{"formula": "amorphous Si79La21 oxynitride with 54% N", "xc": "r2SCAN+U with HSE06's shift", "remark": "a learned potential made the glass", "calculated Eg (Tauc) [eV]": 4.672, "optical constant n at 633 nm": 1.918}
{"formula": "Ca2Co2RhIr2B4", "sg": "Fmmm", "xc": "r²SCAN", "Rh-site field-gradient asymmetry parameter": 0.50, "electric field gradient Vzz at Ir [×10²¹ V/m²]": 24.0, "Ir-site field-gradient asymmetry parameter": 0.17}
{"formula": "orthorhombic CdP2", "xc": "HSE06 + SOC", "intrinsic Seebeck coefficient at 900 K [μV/K]": -181}
{"formula": "IrNi5", "sg": "P-62m, hexagonal", "xc": "r2SCAN + SOC", "orbital magnetic moment of iridium with spins along c [μ_B]": 0.103, "Ir orbital magnetic moment (spin quantization axis along a) [μ_B]": 0.145}